Simulation summary

formula; symmetry; system; method; result
Ba4Zr3TiO12 (barium zirconium titanium oxide); Im-3m; -; r²SCAN; total magnetic moment per atom 0.0 Bohr magnetons per atom
Ga2BiP (gallium bismuth phosphide); I-42d; neutral Ga vacancy, μ_Ga at the Ga-rich limit; r²SCAN; defect formation energy 2.2 eV